Within rVV10, alpha-carbon tetrafluoride (space group C2/c) (at 8 GPa) (remark: doubtful) is found to have a hole mass (harmonic mean over directions) of 5.977 m_e.